- orthorhombic Co1 P1 Te1(100) surface (space group Pmn2_1, No. 31), slab thickness = 7.2 Å: DFT-r2SCAN N(E) within ~0.2 eV of EF 0.466 states/eV per atom
- tetragonal N3 Y4 (space group I4/mmm, No. 139): DFT-r2SCAN N(E) within ~0.2 eV of EF 0.306 states/eV per atom
- tetragonal Hf1 Si1 Ti1(001) surface (space group P4/nmm, No. 129), slab thickness = 14.5 Å: AM05 N(E) within ~0.2 eV of EF 0.716 states/eV per atom
- tetragonal Au1 Ni1(001) surface (space group P4/nmm, No. 129), slab thickness = 13.9 Å: DFT-HSE06 N(E) within ~0.2 eV of EF 0.244 states/eV per atom, electron spin polarization in an energy window around EF -13.33 %, largest on-site spin moment 0.864 μB
- hexagonal Cu1 Nb2 Zn3(10-10) surface (space group P6_3/mmc, No. 194), slab thickness = 8.7 Å: BEEF-vdW N(E) within ~0.2 eV of EF 0.627 states/eV per atom
- In2 Mg5 Sn2, (001) slab, approximately 12 Å thick, indexed in the ordered unit cell, with Cd on the outermost In sites: DFT (LDA) (remark: doubtful) N(E) within ~0.2 eV of EF 0.311 states/eV per atom
- cubic Al1 Mg1 Ni2(110) surface (space group Fm-3m, No. 225), slab thickness = 8.3 Å: DFT-PBEsol N(E) within ~0.2 eV of EF 0.480 states/eV per atom
- La2 Ni3 Si2, (001) slab, approximately 12 Å thick, indexed in the ordered unit cell, with Cu on the outermost Ni sites: DFT-PBEsol N(E) within ~0.2 eV of EF 0.781 states/eV per atom
- tetragonal B1 C1 Co1 Zr1(100) surface (space group P4/nmm, No. 129), slab thickness = 5.0 Å: vdW-DF3-opt1 N(E) within ~0.2 eV of EF 0.715 states/eV per atom
- Al2 Ni1 Rh1, (110) slab, thickness ≈ 12 Å, Ti substituted for the outermost Al: DFT-HSE06 (remark: doubtful) N(E) within ~0.2 eV of EF 0.381 states/eV per atom
- RuIr3 (space group P4/mmm), (110) surface, 5.7 Å film: r2SCAN+SOC (remark: doubtful) N(E) within ~0.2 eV of EF 1.188 states/eV per atom
- orthorhombic Ir1 Si1 Ta1(001) surface (space group Pnma, No. 62), slab thickness = 3.6 Å: r2SCAN+D3(BJ) N(E) within ~0.2 eV of EF 0.958 states/eV per atom